DFT results

The (100) surface of IrCoNi2Al4 (I4mm) (10.0 Å film) was studied in hybrid DFT (HSE06), where its electronic DOS in a window of about ±0.2 eV centered on the Fermi energy equals 0.318 states/eV per atom.
Within DFT (LDA), the (100) surface of Cd4HgS5 (Imm2) (8.3 Å film) (remark: doubtful: it includes the strain energy of another functional's geometry) is found to have a surface energy σ of 0.47 J m-2.
Mo2RhNi(110) (Pmmm, #47) (film 6.6 angstroms in thickness) was studied in vdW-DF-cx, where its calculated energy band gap equals 0.00 eV.
Within DFT (r2SCAN), neutral V_S (next to 1 Cu, 2 Sc and 1 Sn) in ScCuSnS3 (Cmc21, #36) (36-atom supercell) is found to have a mean radial shift ⟨Δr⟩ of the defect's first neighbours (negative if inward) of -0.392 Å and a largest displacement of a host atom of 1.152 Å.